| Compound | Space group | Case | Theory | Result |
|---|---|---|---|---|
| NiO2H | Cm, #8 | - | r2SCAN+U | net spin moment 0.25 μB/atom |
| LuCu3Fe4O12 | Im-3 | - | r2SCAN+U | net spin moment 0.00 μB/atom |
| thiogallate-type Al2CdS4 | - | - | DFT-r2SCAN | E_form -1.17 eV/atom |
| NaSbTe2 | Fdd2, #43 | - | DFT-r2SCAN | volume per atom 32.9 A^3/atom |
| Bi2AgK5 | P6_3/mmc, #194 | - | the learned potential PET-MAD | relative energy of the lowest competing CSP structure (this crystal = 0) -9 meV atom⁻¹ |
| VCrLiTe3 | Cmc2_1, #36 | - | r2SCAN+rVV10 | highest magnetic moment on any atom 3.26 μB; μ0M 0.00 T; magnitude of the spin polarization at the Fermi level 0.0 %; FM stabilisation energy against the most favourable competing order -16 meV per magnetic atom |
| GaCuSi2As4 | Pmn2_1, #31 | non-spin-polarized | DFT-r2SCAN | E_form -0.18 eV/atom |
| VCl2·2H2O | C2/m | - | r2SCAN+U+rVV10 | E_form -1.29 eV/atom |
| TiK2F6 | Fm-3m, #225 | - | PBE0 | net spin moment 0.00 μB/atom |
| BeB4O4N2 | C222 | - | DFT-r2SCAN | volume per atom 6.5 A^3/atom |
| TiCuKSe3 | Cmc2_1, #36 | - | DFT-HSE06 | calculated minimum direct band gap 1.31 eV |
| ScBiBa2O6 | Fm-3m, #225 | - | r2SCAN+rVV10 | net spin moment 0.00 μB/atom |
| AlNi6Si2 | P-62m, #189 | - | DFT-PBE | calculated bandgap 0.00 eV |
| HfBaF6 | Fm-3m, #225 | - | PBE0 | volume per atom 24.4 A^3/atom |
| LiH4BO4 | P2, #3 | - | a switching path (energies and Berry phases in r2SCAN+rVV10) | intrinsic coercive field 122.9 MV/cm |
| Bi4NiMn4 | P6_3/mmc, #194 | - | DFT-r2SCAN | volume per atom 22.0 A^3/atom |
| RbLi2CuS2 | I4/mmm | - | r2SCAN+rVV10 | theoretical density 2.94 g cm⁻³; energy relative to competing phases 50 meV atom⁻¹; cohesive energy 3.53 eV/atom |
| WBi2O6 | Fmm2, #42 | - | DFT-r2SCAN | calculated bandgap 2.69 eV |
| Ti2Cl | P-3m1, #164 | - | rev-vdW-DF2 | E_form -0.82 eV/atom |
| CsSn2Br5 | I4/mcm | - | HSEsol | net spin moment 0.00 μB/atom |
| CrSrHO2 | P4/mmm, #123 | - | r2SCAN+U+rVV10 | highest magnetic moment on any atom 2.15 μB; μ0M 0.00 T; FM stabilisation energy against the most favourable competing order -162 meV per magnetic atom |
| Ta5Ti4C8O2 | P-3m1, #164 | - | r2SCAN+rVV10 | E_form -1.21 eV/atom |
| ScHCl2 | P6_3/mmc, #194 | - | derived from G0W0 with the Bethe-Salpeter equation (from r2SCAN) | calculated absolute difference between the optical band gap and 4.4 eV 0.02 eV |
| CsMgAuSe2 | Cmme | - | DFT-HSE06 | calculated bandgap 3.10 eV |
| TiVO4 | Cmmm | double counting: following, kelvin: 600 | PBEsol+DMFT at 600 K | share of the density of states projected onto magnetic ions at the poorer gap edge in dynamical mean-field theory (0 if there is no gap or a wide band sets it) 76 % |
| Se6Br2 | C2 | - | r2SCAN+rVV10 | calculated minimum direct band gap 1.38 eV |
| ordered Rb0.5Na2.5As | P-3m1, #164 | - | r2SCAN+rVV10 | volume per atom 27.6 A^3/atom |
| Fe2RbCl6 | Fm-3m, #225 | - | r2SCAN+U+rVV10 | E_form -1.31 eV/atom |
| A15 Nb3Si | Pm-3n | - | DFT-PBE | E_form -0.37 eV/atom |
| SnCo2Fe2Ti3 | R-3m, #166 | - | DFT-PBEsol | E_form -0.38 eV/atom |
| ZnCu2Mg2Si | Cmcm, #63 | compare: mixture | RPBE against the same mixture | energy above the competing-phase mixture (RPBE) 20 meV atom⁻¹ |
| AlPt3Zr2 | R-3m, #166 | - | DFT-r2SCAN | volume per atom 17.1 A^3/atom |